First-principles data

[HISS] monoclinic YPd8Ga4 (space group C2/m, no. 12), substitutional In on the Ga site (In_{Ga}), 1 in 8: mean density of states in a window of roughly ±0.4 eV centred on EF = 0.313 states/eV per atom
[HSE06] orthorhombic BaCaZnP2 (space group Cmc21, no. 36): enthalpy of formation = -1.10 eV per atom
[r2SCAN+D4] hexagonal KCuS (space group P63/mmc, no. 194), neutral Cu monovacancy (V_{Cu}), 24-atom cell (remark: doubtful): cell spin magnetic moment = 0.250 μ_B, largest local spin magnetic moment μ_spin = 0.044 μ_B
[LDA] monoclinic Mg5HfAu6 (space group C2/m, no. 12), (100)-oriented surface, 13.9 Å film: mean density of states in a window of roughly ±0.2 eV centred on EF = 0.397 states/eV per atom
[PBEsol] B2 CoAl (space group Pm-3m), Zn substituting for Co, 1 in 16: mean density of states in a window of roughly ±0.4 eV centred on EF = 0.518 states/eV per atom
[MS1] orthorhombic GeS (space group Pnma), Sb substituting for Ge, 1 in 16 (remark: doubtful: it includes the strain energy of another functional's geometry): energy of substitution = 1.08 eV
[HSE06] Hf3Zr3FeBi2 (space group P-62m), Ta substituting for Zr, 16.7% Ta: mean density of states in a window of roughly ±0.4 eV centred on EF = 0.499 states/eV per atom
[HSE06] monoclinic Ba2SiSe4 (space group P21/m, no. 11): enthalpy of formation = -1.65 eV per atom
[HSE06] stannite Cu2ZnGeS4 (space group I-42m), Ti substituting for Ge, 1 in 4: length of lattice vector a = 5.327 Å, lattice constant c = 10.71 Å, doped-site bond distance d_avg, averaged over the 4 nearest neighbours = 2.276 Å, relative variation of the volume per atom = 0.456 %
[PBEsol] Ir6Al2B, (111)-oriented film, about 9 Å thick (on the ordered crystal's own axes), with Ga for the outermost Al: mean density of states in a window of roughly ±0.2 eV centred on EF = 0.895 states/eV per atom
[HSE06] orthorhombic AlBP2 (space group Pmn21, no. 31), (100)-oriented surface, 12.1 Å film: surface energy per unit area = 0.54 J/m^2
[LDA] half-Heusler TiRhSb, (110)-oriented surface, 10.7 Å film (remark: doubtful: the gap is so narrow that the bands may be crossed or inverted): calculated bandgap energy = 0.09 eV